Crystal; Space group; Case; Functional; Remark; Top optical phonon [cm-1]
LaY5IrSe2; Amm2; -; MACE-MPA-0 (machine-learned potential); without LO-TO splitting; 170
CoAuCuSn3; P-3m1, no. 164; -; MACE-MPA-0 (machine-learned potential); without LO-TO splitting; 211
Ge2SeTe; P4/mmm; -; DFT-PBEsol; without LO-TO splitting; 104
Co2Ga3; P-3m1, no. 164; -; SevenNet-0 (machine-learned potential); without LO-TO splitting; 243
ordered Rb0.5K0.5N3; I422, no. 97; -; DFT-PBEsol; without LO-TO splitting; 2166
SrGaSiH; P3m1; -; PET-MAD-S 1.6+D3(BJ) (machine-learned potential); without LO-TO splitting; 1123
La2MgN3; Immm, no. 71; -; DFT-PBEsol; without LO-TO splitting; 676
ordered Ca2Zn0.5Cd0.5; P4/nmm, no. 129; -; PET-MAD-S 1.6 (machine-learned potential); without LO-TO splitting; 173
ordered Cs0.5Rb0.5CaP; P4mm, no. 99; -; PET-OMat-S (machine-learned potential); without LO-TO splitting; 234
TaCo2Al5; I4/mmm; -; hybrid DFT (HSE06); without LO-TO splitting; 401
Zn2SiSe4; Fd-3m; -; PET-OMat-S (machine-learned potential); without LO-TO splitting; 325
PbSiO4; F-43m, no. 216; at the lattice parameters of SnSiO4; DFT (r2SCAN); without LO-TO splitting; 1187
LaPt2GeSb; P4/nmm, no. 129; -; PET-OMat-S (machine-learned potential); without LO-TO splitting; 216
Rb2ZnF2I2; I4/mmm, no. 139; -; DFT-PBEsol; without LO-TO splitting; 228
Ta2W7; P-3m1, no. 164; -; PET-OMat-S (machine-learned potential); without LO-TO splitting; 194
Cr7Si; Pm-3, no. 200; -; DFT (LDA); without LO-TO splitting; 411